Simulation summary

Within HSE06 + SOC, valence-band holes in tetragonal PdO is found to have a maximum power factor divided by relaxation time at room temperature with a Seebeck coefficient magnitude of at least 100 μV/K of 5.8 ×10¹⁰ W/(m K² s).
Electrons in BaNbO3 in P63/mmc was studied in r2SCAN + SOC (remark: The undoped crystal's own electrons and holes change the coefficient by 10 μV/K or more up to 10¹⁹ per cm³ at 300 K, up to 10²⁰ at 600 K and up to 10²¹ at 900 K, and the second set's often at heavier doping and lower temperature too. Those values, of which some even have their sign reversed, hang on the gap, and on giving electrons and holes the same relaxation time. r2SCAN usually makes a gap too narrow. HSE06 gives these bands a gap of 0.84 eV), where its maximum power factor divided by relaxation time at room temperature with a Seebeck coefficient magnitude of at least 100 μV/K equals 8.5 ×10¹⁰ W/(m K² s).
Valence-band holes in strontium calcium bismuth sulfide (Sr2Ca2Bi2S) in I4/mmm was studied in HSE06 + SOC, where its peak relaxation-time-normalized power factor at 600 K equals 11 ×10¹⁰ W/(m K² s) and its peak relaxation-time-normalized power factor at 900 K equals 19 ×10¹⁰ W/(m K² s).
Within r2SCAN + SOC, electrons in TaNiTe5 in Cmcm (remark: The undoped crystal's own electrons and holes change the coefficient by 10 μV/K or more up to 10²⁰ per cm³ at 300 K, up to 10²⁰ at 600 K and up to 10²¹ at 900 K, and the second set's often at heavier doping and lower temperature too. Those values hang on the overlap, and on giving electrons and holes the same relaxation time. r2SCAN can close a real gap. HSE06 gives these bands no gap) is found to have a peak relaxation-time-normalized power factor at room temperature of 0.061 ×10¹⁰ W/(m K² s).
Within HSE06 + SOC, valence-band holes in BiN2F5 in Immm (remark: The holes are so heavy that they may hop rather than move in bands, which the calculation assumes) is found to have a peak relaxation-time-normalized power factor at room temperature of 15 ×10¹⁰ W/(m K² s), a peak relaxation-time-normalized power factor at 600 K of 15 ×10¹⁰ W/(m K² s) and a peak relaxation-time-normalized power factor at 900 K of 14 ×10¹⁰ W/(m K² s).
Holes in GeSe2 in Fdd2 was studied in HSE06 + SOC, where its peak relaxation-time-normalized power factor at 600 K equals 11 ×10¹⁰ W/(m K² s) and its peak relaxation-time-normalized power factor at 900 K equals 13 ×10¹⁰ W/(m K² s).
Within HSE06 + SOC, mobile electrons in 51R-SiC in R3m is found to have a peak relaxation-time-normalized power factor at room temperature of 7.9 ×10¹⁰ W/(m K² s), a peak relaxation-time-normalized power factor at 600 K of 28 ×10¹⁰ W/(m K² s) and a peak relaxation-time-normalized power factor at 900 K of 55 ×10¹⁰ W/(m K² s).
Within HSE06 + SOC, holes in CuAs3O8 in C2/m (remark: The holes are so heavy that they may hop rather than move in bands, which the calculation assumes) is found to have a peak relaxation-time-normalized power factor at room temperature of 14 ×10¹⁰ W/(m K² s), a peak relaxation-time-normalized power factor at 600 K of 14 ×10¹⁰ W/(m K² s) and a peak relaxation-time-normalized power factor at 900 K of 12 ×10¹⁰ W/(m K² s).
Within r2SCAN + SOC, holes in BaY2Si3O10 in P21/m (remark: The holes are so heavy that they may hop rather than move in bands, which the calculation assumes) is found to have a peak relaxation-time-normalized power factor at room temperature of 7.7 ×10¹⁰ W/(m K² s), a peak relaxation-time-normalized power factor at 600 K of 8.4 ×10¹⁰ W/(m K² s) and a peak relaxation-time-normalized power factor at 900 K of 8.2 ×10¹⁰ W/(m K² s).
Within r2SCAN + SOC, electrons in InAl3Te4 in P63mc (remark: The undoped crystal's own electrons and holes change the coefficient by 10 μV/K or more up to 10¹⁸ per cm³ at 900 K, and the second set's often at heavier doping and lower temperature too. Those values hang on the gap, and on giving electrons and holes the same relaxation time. r2SCAN usually makes a gap too narrow. HSE06 gives these bands a gap of 1.27 eV) is found to have a maximum power factor divided by relaxation time at room temperature with a Seebeck coefficient magnitude of at least 100 μV/K of 15 ×10¹⁰ W/(m K² s).
Within r2SCAN + SOC, mobile electrons in Bi2Ge2S5 in P-3m1 (remark: The undoped crystal's own electrons and holes change the coefficient by 10 μV/K or more up to 10¹⁹ per cm³ at 600 K and up to 10²⁰ at 900 K, and the second set's often at heavier doping and lower temperature too. Those values, of which some even have their sign reversed, hang on the gap, and on giving electrons and holes the same relaxation time. r2SCAN usually makes a gap too narrow. HSE06 gives these bands a gap of 0.62 eV) is found to have a maximum power factor divided by relaxation time at room temperature with a Seebeck coefficient magnitude of at least 100 μV/K of 2.5 ×10¹⁰ W/(m K² s) and a maximum power factor divided by relaxation time at 900 K with a Seebeck coefficient magnitude of at least 100 μV/K of 18 ×10¹⁰ W/(m K² s).
Within HSE06 + SOC, holes in Al5C3N in P63mc is found to have a peak relaxation-time-normalized power factor at room temperature of 13 ×10¹⁰ W/(m K² s), a peak relaxation-time-normalized power factor at 600 K of 27 ×10¹⁰ W/(m K² s) and a peak relaxation-time-normalized power factor at 900 K of 40 ×10¹⁰ W/(m K² s).
Within HSE06 + SOC, valence-band holes in strontium aluminum oxide (Sr3Al4O9) in P-1 (remark: The holes are so heavy that they may hop rather than move in bands, which the calculation assumes) is found to have a peak relaxation-time-normalized power factor at room temperature of 6.4 ×10¹⁰ W/(m K² s), a peak relaxation-time-normalized power factor at 600 K of 8.3 ×10¹⁰ W/(m K² s) and a peak relaxation-time-normalized power factor at 900 K of 8.6 ×10¹⁰ W/(m K² s).
Valence-band holes in Bi3O2Se3 in I4/mmm was studied in r2SCAN + SOC (remark: The undoped crystal's own electrons and holes change the coefficient by 10 μV/K or more up to 10¹⁹ per cm³ at 300 K, up to 10²⁰ at 600 K and up to 10²⁰ at 900 K, and the second set's often at heavier doping and lower temperature too. Those values, of which some even have their sign reversed, hang on the gap, and on giving electrons and holes the same relaxation time. r2SCAN usually makes a gap too narrow), where its peak relaxation-time-normalized power factor at room temperature equals 15 ×10¹⁰ W/(m K² s), its peak relaxation-time-normalized power factor at 600 K equals 31 ×10¹⁰ W/(m K² s) and its peak relaxation-time-normalized power factor at 900 K equals 41 ×10¹⁰ W/(m K² s).
Within HSE06 + SOC, valence-band holes in intermetallic LaZnSn in P6_3/mmc is found to have a peak relaxation-time-normalized power factor at 900 K of 0.11 ×10¹⁰ W/(m K² s).
Within HSE06 + SOC, mobile electrons in zinc telluride (ZnTe) in P6_3mc is found to have a maximum power factor divided by relaxation time at room temperature with a Seebeck coefficient magnitude of at least 100 μV/K of 1.4 ×10¹⁰ W/(m K² s).
Valence-band holes in intermetallic TiCoBi in F-43m was studied in HSE06 + SOC, where its peak relaxation-time-normalized power factor at room temperature equals 12 ×10¹⁰ W/(m K² s), its peak relaxation-time-normalized power factor at 600 K equals 40 ×10¹⁰ W/(m K² s) and its peak relaxation-time-normalized power factor at 900 K equals 75 ×10¹⁰ W/(m K² s).
Mobile electrons in lead zirconium titanium oxide (Pb2ZrTiO6) in I4mm was studied in HSE06 + SOC, where its maximum power factor divided by relaxation time at room temperature with a Seebeck coefficient magnitude of at least 100 μV/K equals 2.4 ×10¹⁰ W/(m K² s) and its maximum power factor divided by relaxation time at 600 K with a Seebeck coefficient magnitude of at least 100 μV/K equals 7.6 ×10¹⁰ W/(m K² s).
Within HSE06 + SOC, mobile electrons in In4Sb2S9 in P-3c1 is found to have a peak relaxation-time-normalized power factor at room temperature of 18 ×10¹⁰ W/(m K² s), a peak relaxation-time-normalized power factor at 600 K of 37 ×10¹⁰ W/(m K² s) and a peak relaxation-time-normalized power factor at 900 K of 52 ×10¹⁰ W/(m K² s).
Mobile electrons in barium calcium aluminum fluoride (BaCaAlF7) in P2/c was studied in HSE06 + SOC, where its peak relaxation-time-normalized power factor at room temperature equals 3.0 ×10¹⁰ W/(m K² s), its peak relaxation-time-normalized power factor at 600 K equals 8.1 ×10¹⁰ W/(m K² s) and its peak relaxation-time-normalized power factor at 900 K equals 14 ×10¹⁰ W/(m K² s).
Mobile electrons in beta-K2Te2 in P6_3/mmc was studied in r2SCAN + SOC (remark: The undoped crystal's own electrons and holes change the coefficient by 10 μV/K or more up to 10¹⁸ per cm³ at 900 K, and the second set's often at heavier doping and lower temperature too. Those values hang on the gap, and on giving electrons and holes the same relaxation time. r2SCAN usually makes a gap too narrow. HSE06 gives these bands a gap of 1.19 eV), where its peak relaxation-time-normalized power factor at 600 K equals 11 ×10¹⁰ W/(m K² s) and its peak relaxation-time-normalized power factor at 900 K equals 21 ×10¹⁰ W/(m K² s).
Valence-band holes in SrAs2O6 in P-31m was studied in HSE06 + SOC (remark: The holes are so heavy that they may hop rather than move in bands, which the calculation assumes), where its peak relaxation-time-normalized power factor at room temperature equals 26 ×10¹⁰ W/(m K² s), its peak relaxation-time-normalized power factor at 600 K equals 29 ×10¹⁰ W/(m K² s) and its peak relaxation-time-normalized power factor at 900 K equals 28 ×10¹⁰ W/(m K² s).
Valence-band holes in β-GaS in P6_3/mmc was studied in r2SCAN + SOC, where its peak relaxation-time-normalized power factor at 900 K equals 30 ×10¹⁰ W/(m K² s).
Holes in Ba8Bi4OF2 in I4/mmm was studied in HSE06 + SOC, where its peak relaxation-time-normalized power factor at room temperature equals 3.2 ×10¹⁰ W/(m K² s), its peak relaxation-time-normalized power factor at 600 K equals 7.9 ×10¹⁰ W/(m K² s) and its peak relaxation-time-normalized power factor at 900 K equals 11 ×10¹⁰ W/(m K² s).